{"formula": "gas-phase dissociation IrMe(CO)2 → IrMe(CO) + CO", "xc": "ωB97M-V//ωB97X-D3(BJ)", "remark": "not checked against measurements", "BDE(0 K) [eV]": 1.97}
{"formula": "clean alpha-phase Al2O3(0001) substrate after SiH3Cl adsorption", "case": "adsorbed as the whole molecule, 0.73 per square nanometre", "xc": "r2SCAN+rVV10", "remark": "partly dissociated, with a bond stretched by over 18%; at best metastable, as a reacted form is lower in r2SCAN+rVV10; a bond of the surface opens", "adsorbate net charge from Bader analysis [e]": 0.00, "adsorption-induced vacuum level shift [eV]": 0.09}
{"formula": "glassy Ga2O3", "case": "Ga atom (bonded to 4 O; 3.60 Å from the defect) at interstitial H (charge -1; as H on metal; nearest metals Ga at 1.5 Å, Ga at 3.0 Å, Ga at 3.1 Å, Ga at 3.1 Å and Ga at 3.2 Å)", "xc": "LAK on r2SCAN geometries", "remark": "such values missed their lab check; a learned potential made the glass; usually not the lowest form at this charge", "NQCC C_Q for Ga-71 [MHz]": -24.1}
{"formula": "ε-Cu3Sn", "sg": "Pmmn", "case": "(100) top surface, current in that plane and perpendicular to [001], single crystal with fully diffuse surfaces, with the a axis shorter than b", "xc": "r2SCAN + a Boltzmann size-effect model", "remark": "not checked against measurements; its bulk resistivity comes from a calculation that missed its lab check", "295 K resistivity of a square nanowire, 5 nm × 5 nm cross-section [μΩ·cm]": 22.9, "295 K resistivity of a square nanowire, 10 nm × 10 nm cross-section [μΩ·cm]": 14.6, "295 K resistivity of a square nanowire, 20 nm × 20 nm cross-section [μΩ·cm]": 10.3}
{"formula": "CH* on Co/Si-terminated CoSi(100) with Si* preadsorbed at 12.8 nm⁻²", "case": "in-plane cell area 1.17 nm²", "xc": "optB88-vdW//rev-vdW-DF2", "remark": "the same calculation in rev-vdW-DF2 missed its lab check on clean surfaces", "formation energy (reference species: CH4(g), H2(g)) [eV]": 1.57, "ΔE_ads relative to the clean surface (positive = weaker adsorption) [eV]": 0.30}
{"formula": "gas-phase reaction [B(OEt)3]2 → 2 B(OEt)3", "xc": "ωB97M(2)//PBE0-D3(BJ)", "remark": "not checked against measurements; the dimer is a loose pair", "dissociation enthalpy (T = 298 K) [kJ/mol]": 28.3}
{"formula": "*Al(CH3)2Cl + *CuI → *Al(CH3)2ClI + *Cu on Al-terminated θ-phase CuAl2(001)", "xc": "RPBE//rev-vdW-DF2", "remark": "this method puts whole depositions too far uphill; the surface itself rearranges", "reaction energy E_rxn, non-interacting separate adsorbates [eV]": 0.36}
{"formula": "amorphous SiO2 surface at a coverage of 4.1 OH per nm²", "case": "intact adsorbed tBuCOOH, coverage 0.69 × 10¹⁴ cm⁻²", "xc": "r2SCAN on r2SCAN+rVV10 geometries", "remark": "one small patch, and a learned potential made the glass; the surface is metastable, as it has a lower form", "ΔE_vac (adsorbate-covered minus adsorbate-free surface) [eV]": 0.09}
{"formula": "Rh", "sg": "Fm-3m", "case": "stretched along [100] with all other stress components relaxed to a constant 8 GPa hydrostatic pressure, stress and strain in excess of their hydrostatic values", "xc": "DFT-r2SCAN", "remark": "run without spin, though a magnetic state lies lower at the highest stress; past the first instability in r2SCAN", "shortest Rh–Rh bond length at peak stress among bonds present in the unstrained crystal [Å]": 2.48, "largest separation of initially neighboring rhodium atoms at the highest stress reached [Å]": 3.05}
{"formula": "an O vacancy in amorphous In2O3", "case": "Fermi level at the conduction band minimum, against ½O2", "xc": "HISS", "remark": "a learned potential made the glass; not checked against measurements", "SD over samples of the formation energy at the ground-state site, q = +2 [eV]": 0.30, "SD over samples of the formation energy at the ground-state site, q = 0 [eV]": 0.20}
{"formula": "SiHOC(CH3)(CHC(CH3)(O))* → SiH* + acac* on Mo(110)", "case": "acac: acetylacetonate", "xc": "optB88-vdW//rev-vdW-DF2", "remark": "the same calculation in rev-vdW-DF2 missed its lab check", "energy barrier for the surface reaction from the adsorbed initial state [eV]": 0.02}
{"formula": "1T-PtSe2 monolayer, free-standing, with one top-side Se point vacancy and one Y atom", "xc": "RPBE on r2SCAN+rVV10 geometries", "remark": "not checked against measurements; from below, a trap on the path costs more to leave; leaving the opening costs more", "crossing barrier from the upper face to the lower face, with the landed adatom as initial state [eV]": 1.46, "activation energy for passing through the sheet from below, starting from the landing site [eV]": 0.29}
{"formula": "porous OSG (SiCOH) with CH3/Si = 2/3 (Si27C18O45H54 cell)", "case": "reaction Si-CH3 + NH3 → Si-NH2 + CH4 of one molecule with one Si-CH3 bond, single typical site prior to adsorption: bond length 1.83 Å, Si to be attacked with 3 O and 1 C neighbors, departing C with 3 H and 1 Si neighbors at 110°, 110° and 112° to the bond", "xc": "r2SCAN+rVV10", "remark": "the glass is a bond-switching model", "partial charge of the attacked silicon from Bader analysis [e]": 3.16, "net atomic charge of the leaving C from Bader analysis [e]": -0.74}
{"formula": "TiCpCl3 adsorbed on Si-terminated C54-TiSi2(111) precovered with 7.3 CH3 per nm²", "case": "in-plane cell area 1.36 nm²", "xc": "optB88-vdW//rev-vdW-DF2", "remark": "the same calculation in rev-vdW-DF2 missed its lab check on clean surfaces; the surface itself rearranges; the layer rearranges into a lower form than its reference; may include a further rebuilding of the surface", "ΔE_ads (negative for stable adsorption) [eV]": -0.83, "ΔE_ads relative to the clean surface (positive = weaker adsorption) [eV]": -0.12}
{"formula": "glassy InGaZnO4", "case": "nearest metal to an H on metal at an O vacancy holding one H (charge -1; with two electrons trapped on metals)", "xc": "LAK on r2SCAN geometries", "remark": "such values missed their lab check; a learned potential made the glass; most sites may ionize in a larger cell; some sites include a lasting rearrangement of the glass; most sites are probably less stable than at charge +1", "mean absolute ⁷¹Ga quadrupolar coupling constant C_Q over 18 sites where that atom is Ga [MHz]": 21.3, "minimum absolute ⁷¹Ga quadrupolar coupling constant C_Q among 18 sites where that atom is Ga [MHz]": 7.9, "absolute ⁷¹Ga C_Q (highest of 18 sites where that metal is Ga) [MHz]": 34.4, "1σ spread of the ⁷¹Ga NQCC (C_Q, absolute value) across 18 Ga-occupied sites [MHz]": 7.3, "size of the quadrupole coupling C_Q of ⁷¹Ga (mean over the 11 sites where it's bonded to 3 O and 1 H) [MHz]": 20.4, "size of the quadrupole coupling C_Q of ⁷¹Ga (mean over the 6 sites where it's bonded to 4 O and 1 H) [MHz]": 23.3}
{"formula": "a-HfO2 with a surface OH coverage of 6.7 per nm²", "case": "reaction [CH3O3S]* + Hf(NMe2)4 → NMe2* + [CH3O3S]Hf(NMe2)3* (Hf(NMe2)4 = tetrakis(dimethylamido)hafnium) at a full inhibitor layer of methanesulfonic acid (bound by MeSO3H + OH* → CH3SO3* + H2O; 4.2 per nm²), less one molecule per cell,, A = 1.19 nm² per cell", "xc": "HSE06-D3(BJ)//r2SCAN+rVV10", "remark": "not checked against measurements; in the adsorbed product the ligand only bridges to the surface; one patch of a glass that a learned potential made; the reference layer relaxed to a lower form", "reaction energy from the separated reactants to the adsorbed products [eV]": -0.63}
{"formula": "adsorbate-free Cu (111) facet", "case": "Al atom (bonded to 3 Br, and to 3 Cu of the surface) of intact adsorbed AlBr3, coverage 1.14 × 10¹⁴ cm⁻²", "xc": "r2SCAN+rVV10", "length of the shortest aluminum–bromine bond [Å]": 2.26, "largest bonded Al–Br distance [Å]": 2.55, "shortest adsorbate–surface Al–Cu distance [Å]": 2.45, "longest Al–Cu bond length to the surface [Å]": 2.61, "z coordinate relative to the highest non-hydrogen atom of the slab without adsorbate [Å]": 2.1}
{"formula": "a free-standing (001) film of 6 cation layers cut from tetragonal (P42/nmc) ZrO2", "case": "indexed on a 3.6 × 3.6 × 5.2 Å cell, at -3% biaxial strain, bare", "xc": "HSE06 on r2SCAN+rVV10 geometries", "remark": "this method missed its lab check; the k-mesh can miss a band edge", "bulk-referenced ionization potential (average of the two surfaces) [eV]": 8.86}
{"formula": "gas-phase reaction AlMe2(OiPr) → AlMe2 + OiPr", "xc": "PBE0-D3(BJ)", "interatomic distance from aluminum to the oxygen atom of the leaving ligand in the reactant [Å]": 1.697, "Σ(Wiberg-Mayer bond orders) to the leaving ligand": 0.82, "relaxed force constant of the cleaved bond, before cleavage [N/m]": 389, "q_Bader(LG), reactant (LG = leaving group) [e]": -0.85, "vertical electronic dissociation energy (unrelaxed fragments) [kJ/mol]": 486}
{"formula": "a-Si3N4 surface bearing 4.3 NH2 groups and 4.3 NH groups per nm²", "case": "reaction N-H* + Ru(EtCp)(NC4H4) → N-Ru(EtCp)* + pyrrole (Ru(EtCp)(NC4H4) = (ethylcyclopentadienyl)(pyrrolyl)ruthenium) at a full inhibitor layer of acetic acid (bound by AcOH + NH2* → C2H3O2* + NH3; 4.3 per nm²), less one molecule per cell,, 1.16 nm² supercell, gas pressure 10 Pa", "xc": "transition-state theory on optB88-vdW//r2SCAN+rVV10", "remark": "not checked against measurements; its edge-sharing tetrahedra may be unusually reactive; one patch of a glass that a learned potential made; the slab has a lower form; with estimated vibrations", "log10 of the net rate per site in s⁻¹ at 150 °C, for this reaction in the absence of competing ones": -17.8, "log10 of the net rate per site in s⁻¹ at 250 °C, for this reaction in the absence of competing ones": -13.5, "log10 of the net rate per site in s⁻¹ at 350 °C, for this reaction in the absence of competing ones": -10.8}
{"formula": "MoO2(NH)Cl2 bound to the (001) face of β-Mo2N terminated by both molybdenum and nitrogen", "xc": "rev-vdW-DF2", "remark": "this method missed its lab check", "formation energy (reference states: Mo(s), HCl(g), NH3(g), H2O(g), H2(g)) [eV]": -5.32}
{"formula": "atomic O adlayer on Ru(10-15)", "case": "in-plane cell area 1.35 nm²", "xc": "r2SCAN+rVV10//rev-vdW-DF2", "adlayer formation energy per adsorbate at 0.7/nm², with gas-phase O2 as the reference state [eV]": -3.31, "adlayer formation energy per adsorbate at 3.0/nm², with gas-phase O2 as the reference state [eV]": -3.21, "adlayer formation energy per adsorbate at 5.9/nm², with gas-phase O2 as the reference state [eV]": -2.90, "adlayer formation energy per adsorbate at 8.9/nm², with gas-phase O2 as the reference state [eV]": -2.67, "adlayer formation energy per adsorbate at 11.8/nm², with gas-phase O2 as the reference state [eV]": -2.51, "adlayer formation energy per adsorbate at 13.3/nm², with gas-phase O2 as the reference state [eV]": -2.40}
{"formula": "the gas-phase dissociative electron attachment e⁻ + WCl3 → WCl2⁻ + Cl", "xc": "CCSD(T)//ωB97X-D3(BJ)", "remark": "not checked against measurements; a ground state's spin is unsure", "thermodynamic threshold (T = 0 K) [eV]": 2.31}
{"formula": "V_O + 2 H near the a-HfO2/a-InGaZn4O7 interface", "case": "within non-crystalline HfO2, 1.8 Å from interface no. 1", "xc": "DFT-HSE06", "remark": "one site in one model; shallow levels aren't counted; the passivant doesn't stay bonded at the defect", "q for E_VBM ≤ E_F ≤ E_CBM in a-InGaZn4O7 [e]": 4}